Simulation summary

formula	symmetry	theory	result
silver hexafluorophosphate (AgPF6)	R-3	r2SCAN	bulk modulus divided by modulus of rigidity 2.69; longitudinal sound velocity 2.69 km/s; transverse acoustic velocity 1.34 km/s; average elastic wave velocity v_m 1.51 km/s; θ_D 192 K; minimum phonon thermal conductivity 0.55 W/(m K)
C20H18O2	P-1	r2SCAN with spin–orbit coupling	r²SCAN bandgap including SOC 3.78 eV
Tl4GeSiSe6	P1	r2SCAN+rVV10 shifted to the HSE06 gap	zero-frequency electronic refractive index 2.85; ion-clamped dielectric constant 8.12; n(589 nm) 3.41; Δn(λ → ∞) 0.259; birefringence at 589 nm 0.632; direct absorption onset at α = 1 μm⁻¹ 2.10 eV
Ga3AgCu4Ca2	P-4m2	r2SCAN	interband ε_2 at 0.5 eV 96; interband ε_2 at 0.75 eV 47; interband ε_2 at 1 eV 30; interband ε_2 at 1.25 eV 29; interband ε_2 at 1.5 eV 18; interband ε_2 at 2 eV 8.4
YCoRuSi2	I-4m2	r2SCAN	formation energy per atom -0.86 eV/atom
CaSnBi	Cmcm	r2SCAN+rVV10	ρλ figure of merit along the worst transport axis 16.3 ×10⁻¹⁶ Ω m²
Na2CuAlP2	Ibam	r2SCAN	average Bader charge of Na 0.83 e; average Bader charge of Cu 0.16 e; average Bader charge of Al 2.17 e; average Bader charge of P -1.99 e
BaIr2Si9	C2/c	r2SCAN	ΔE_hull 0.0 meV/atom; cohesive energy of the solid 5.28 eV/atom; ρ 6.17 g cm⁻³; heat of formation with spin-orbit effects included -0.420 eV/atom
NpHgCsS3	Cmcm	r2SCAN+rVV10	net spin moment 0.67 μB/atom
Li4Mn3Fe(BO3)4	P1	HSE06	theoretical band gap E_g 3.88 eV
MoCr2SiO6	P1	r2SCAN+U	conduction-band density-of-states effective mass 4.1 mₑ; effective density of states for electrons at T = 300 K 2.1e+20 cm⁻³; energy separation to the next conduction band of the same spin 0.24 eV; energy of the opposite-spin conduction band minimum above the CBM 0.71 eV; hole effective mass 2.2 mₑ; valence band DOS mass 1.5 mₑ
Mn5CrW2B2	P4/mbm	r2SCAN	average Bader charge of W 0.43 e; average Bader charge of Cr 0.32 e; average Bader charge of Mn 0.17 e; average Bader charge of B -1.02 e
TiYSbO6	P-31c	r2SCAN	G 75.1 GPa; modulus of elasticity 195 GPa; Poisson's ratio 0.30; ρ 5.23 g cm⁻³; hydrostatic bulk modulus 155 GPa; universal anisotropy 0.58
SnTa2Ti	Cmcm	r2SCAN	3d-projected local density of states at the Fermi level per eV per titanium atom 1.60; 5d-projected local density of states at the Fermi level per eV per tantalum atom 0.77; 5s-projected local density of states at the Fermi level per eV per tin atom 0.014; 5p-projected local density of states at the Fermi level per eV per tin atom 0.16
CsLiSnCl6	P312	r2SCAN+rVV10 shifted to the HSE06 gap	zero-frequency electronic refractive index 1.66; ion-clamped dielectric constant 2.77; n(589 nm) 1.69; Δn(λ → ∞) 0.000; birefringence at 589 nm 0.002; V-number 35
indium metaphosphate (InP3O9)	Cc	r2SCAN	stiffness coefficient c46 3.1 GPa